- Hf5Rh4Cu (space group P4/mmm, no. 123): DFT-r2SCAN spectral reflectance R(λ) at 450 nm 29 %, spectral reflectance R(λ) at 550 nm 45 %, spectral reflectance R(λ) at 633 nm 61 %, spectral reflectance R(λ) at 650 nm 63 %
- TiPt2 (space group Cmcm): DFT-r2SCAN spectral reflectance R(λ) at 450 nm 59 %, spectral reflectance R(λ) at 550 nm 54 %, spectral reflectance R(λ) at 633 nm 51 %, spectral reflectance R(λ) at 650 nm 52 %
- spinel CuCr2Se4: DFT-r2SCAN spectral reflectance R(λ) at 450 nm 35 %, spectral reflectance R(λ) at 550 nm 34 %, spectral reflectance R(λ) at 633 nm 34 %, spectral reflectance R(λ) at 650 nm 34 %
- Au2InTe4 (space group I41/amd, no. 141): r2SCAN+rVV10 spectral reflectance R(λ) at 450 nm 39 %, spectral reflectance R(λ) at 550 nm 49 %, spectral reflectance R(λ) at 633 nm 47 %, spectral reflectance R(λ) at 650 nm 46 %
- CaPd4In3 (space group P4/mmm, no. 123): DFT-r2SCAN spectral reflectance R(λ) at 450 nm 45 %, spectral reflectance R(λ) at 550 nm 52 %, spectral reflectance R(λ) at 633 nm 50 %, spectral reflectance R(λ) at 650 nm 51 %
- ScWFe4 (space group F-43m): DFT-r2SCAN spectral reflectance R(λ) at 450 nm 57 %, spectral reflectance R(λ) at 550 nm 62 %, spectral reflectance R(λ) at 633 nm 63 %, spectral reflectance R(λ) at 650 nm 63 %
- Ba3AgO (space group C2/m): r2SCAN+rVV10 spectral reflectance R(λ) at 450 nm 31 %, spectral reflectance R(λ) at 550 nm 35 %, spectral reflectance R(λ) at 633 nm 49 %, spectral reflectance R(λ) at 650 nm 50 %
- NdIrGe (space group Pnma, no. 62): DFT-r2SCAN spectral reflectance R(λ) at 450 nm 47 %, spectral reflectance R(λ) at 550 nm 43 %, spectral reflectance R(λ) at 633 nm 49 %, spectral reflectance R(λ) at 650 nm 50 %